Q: What does rev-vdW-DF2 give for the band of the N-H stretch of hydrogen-bonded NH2 bonded to Si (the lower in wavenumber of 2 such; one mode per cell) at the reacting site after the step N-HfCl(NH2)2* + NH3 → N-Hf(NH2)3* + HCl (earlier: HfCl4 binds at N-H and loses Cl as HCl, then NH3 replaces the grafted group's Cl with NH2, releasing HCl (twice)) on β-Si3N4(0001) (NH2: 6.0 nm⁻², NH: 6.0 nm⁻²) (1.5 nm² surface cell) (remark: the product may have lower forms)?
A: The avg. bond length (stretching bonds) is 1.037 Å.

Task: estimate the r2SCAN+rVV10 result for the band of the Si-O stretch of OH bonded to Si (mixed with the bend of OH bonded to Si; motion of the slab's own bonds; the higher in wavenumber of 2 such; one mode per cell) at the reacting site before the step O-HfCl2(OH)* + H2O → O-HfCl(OH)2* + HCl (earlier: HfCl4 binds at O-H and loses Cl as HCl, then H2O replaces the grafted group's Cl with OH, releasing HCl) on α-cristobalite SiO2(101) with 4.9 single silanols per nm² (1.6 nm² cell).
Answer: avg. bond length (stretching bonds) 1.614 Å, Cartesian harmonic force constant k coupling the two atoms along their bond 28.0 eV/Å² and share of the assigned vibration in the band 52 %

Q: What does r2SCAN+rVV10 give for the band of the Mo-O stretch of O bonded to Mo and Si (mixed with the Si-O stretch of O bonded to Mo and Si; one mode per cell) at the reacting site after the step O-H* + MoO2Cl2 → O-MoO2Cl* + HCl on Si0.5Ge0.5(100) bearing OH at the Si end and H at the Ge end of each dimer, zigzagging along the dimer row (1.2 nm² surface cell) (remark: one random arrangement of the alloy; the product may have lower forms)?
A: The avg. bond length (stretching bonds) is 1.833 Å, the Cartesian harmonic force constant k coupling the two atoms along their bond is 24.8 eV/Å² and the share of the assigned vibration in the band is 47 %.

Q: What does rev-vdW-DF2 give for the band of the Ir-Si stretch of Si bonded to three C and Ir (mixed with the skeletal bend at Si bonded to three C and Ir; one mode per cell) at the reacting site after the step SiHMe3 → SiMe3* + H* on bare Ir(111) (1.0 nm² cell) (remark: the product may have lower forms)?
A: The avg. bond length (stretching bonds) is 2.441 Å.

Task: estimate the r2SCAN+rVV10 result for the band of the antisymmetric C-H stretch of CH3 bonded to C (4 modes per cell) at the reacting site after the step ZnEt2 → ZnEt* + Et* on bare Ru(0001) (1.0 nm² cell) (remark: the product may have lower forms).
Answer: avg. bond length (stretching bonds) 1.095 Å and Cartesian harmonic force constant k coupling the two atoms along their bond 29.4 eV/Å²

Q: What does PBEsol give for the band of the Hf-O stretch of OH bonded to Hf and two La (mixed with the skeletal bend at La bonded to eight O; one mode per cell) at the reacting site after the step O-HfCl3* + H2O → O-HfCl2(OH)* + HCl (earlier: HfCl4 binds at O-H and loses Cl as HCl) on hydroxylated (0001) face of La2O3 in the hexagonal phase with an areal density of 10.0 OH per nm² (1.2 nm² surface cell) (remark: one of several forms of this termination; the product may have lower forms)?
A: The avg. bond length (stretching bonds) is 2.051 Å.

Task: estimate the rev-vdW-DF2 result for the band of the Si-H stretch of SiH bonded to three Si (the lower in wavenumber of 2 such; one mode per cell) at the reacting site after the step SiH3CH3(g) → SiH3* + CH3* (at two bonded surface atoms (bare Si and bare Si)) on otherwise H-passivated (110) surface of Si (1.3 nm² surface cell) (remark: the product may have lower forms).
Answer: avg. bond length (stretching bonds) 1.508 Å

Task: estimate the r2SCAN+rVV10 result for the band of the O-C stretch of CH3 bonded to O (one mode per cell) at the reacting site before the step OMe* → H2C=O* + H* (earlier: OMe is adsorbed alone) on bare Mo(110) surface (1.1 nm² surface cell).
Answer: avg. bond length (stretching bonds) 1.438 Å and Cartesian harmonic force constant k coupling the two atoms along their bond 17.3 eV/Å²

Task: estimate the PBEsol result for the band of the O-H stretch of hydrogen-bonded OH bonded to two Hf (the higher in wavenumber of 2 such; one mode per cell) at the reacting site after the step O-H* + (O)2HfCl2* → (O)3HfCl* + HCl (earlier: HfCl4 binds at O-H and loses Cl as HCl, then the grafted group loses Cl as HCl to another O-H; one surface proton had also moved) on hydroxylated m-HfO2(001) with 7.6 bridging OH/nm² (1.1 nm² surface cell) (remark: the product may have lower forms).
Answer: avg. bond length (stretching bonds) 1.002 Å

Task: estimate the PBEsol result for the band of the O-H stretch of hydrogen-bonded OH bonded to Hf and In (one mode per cell) at the reacting site before the step O-HfCl3* + H2O → O-HfCl2(OH)* + HCl (earlier: HfCl4 binds at O-H and loses Cl as HCl) on a-InGaZnO4 terminated by OH at an areal density of 6.9 nm⁻² (1.2 nm² surface cell) (remark: one small patch, and a learned potential made the glass; other bonds also changed, which the equation doesn't show).
Answer: avg. bond length (stretching bonds) 1.077 Å

Task: estimate the rev-vdW-DF2 result for the band of the C-C stretch of CH3 bonded to C (mixed with the rock of CH3 bonded to C; the higher in wavenumber of 2 such; 2 modes per cell) at the reacting site after the step N-H* + Hf(NEtMe)4 → N-Hf(NEtMe)3* + HNEtMe on AlN(10-10) fully covered with Al–NH2 and N–H groups (one adsorbate per top-layer Al or N) (0.9 nm² surface cell) (remark: the product may have lower forms).
Answer: avg. bond length (stretching bonds) 1.534 Å

Q: What does PBEsol give for the band of the symmetric Si-C stretch of CH3 bonded to Si (one mode per cell) at the reacting site after the step SiMe3(NMe2) → SiMe3* + NMe2* on bare Ge(100), with buckled dimers (p(2×2)) (1.3 nm² cell) (remark: the product may have lower forms)?
A: The avg. bond length (stretching bonds) is 1.877 Å.

Task: estimate the r2SCAN+rVV10 result for the band of the O-H stretch of weakly hydrogen-bonded OH bonded to Hf and Si (one mode per cell) at the reacting site after the step O-H* + HfCl4 → O-HfCl3* + HCl on 4H-SiC(0001) passivated with one OH group per surface silicon (1.0 nm² surface cell) (remark: an idealized termination; the product may have lower forms).
Answer: avg. bond length (stretching bonds) 0.976 Å, Cartesian harmonic force constant k coupling the two atoms along their bond 43.6 eV/Å² and H···O H-bond distance 2.35 Å

Task: estimate the PBEsol result for the band of the C-H stretch of CH bonded to two C and two W (mixed with the C-H stretch of CH bonded to two C and W; 2 modes per cell) at the reacting site after the step RuCp2 → Ru(C5H5)* + C5H5* on bare W(110) surface (1.1 nm² surface cell) (remark: the product may have lower forms).
Answer: avg. bond length (stretching bonds) 1.095 Å

Task: estimate the PBEsol result for the band of the antisymmetric Al-O stretch of O bonded to three Al and Mo (2 modes per cell) at the reacting site after the step MoCl5 → MoCl4* + Cl* on bare α-Al2O3(0001) (1.4 nm² cell) (remark: the product may have lower forms).
Answer: avg. bond length (stretching bonds) 1.841 Å